DFT results

monoclinic HfO₂, interstitial Au (Auᵢ) by DFT-r2SCAN => Q_Bader(Au), q = +3 1.04 e, Q_Bader(Au), q = +2 0.69 e, Q_Bader(Au), q = +1 0.31 e, Q_Bader(Au), q = -1 -0.53 e
beta-Ga₂O₃, interstitial Au (Auᵢ) by DFT-r2SCAN => Q_Bader(Au), q = +3 1.07 e, Q_Bader(Au), q = +1 0.32 e